First-principles data

tetragonal GaCu₂Ag in P4/mmm (in the unit cell of AuCu₂Ag) was studied in HSE12s, where its Debye temperature derived from elastic moduli equals 213.7 K.
Within PBEsol, monoclinic Ti₂IrAl₅ in C2/m is found to have a Debye temperature derived from elastic moduli of 457.3 K.
Within GFN1-xTB (tight binding), In4NP2As in Pm is found to have a Debye temperature derived from elastic moduli of 231.1 K.
monoclinic Li₃NbO₄ in C2/m was studied in PBEsol, where its Debye temperature derived from elastic moduli equals 552.7 K.
monoclinic CdSbS₂Cl in C2/m was studied in HSE06, where its Debye temperature derived from elastic moduli equals 219.8 K.
Within r²SCAN, LaRuSnSi in P21/m is found to have a Debye temperature derived from elastic moduli of 322.8 K.
Within HSE06, Zr2TaC2 in C2/c is found to have a Debye temperature derived from elastic moduli of 538.1 K.
tetragonal LuAgOSe in P4/nmm was studied in r²SCAN, where its Debye temperature derived from elastic moduli equals 274.7 K.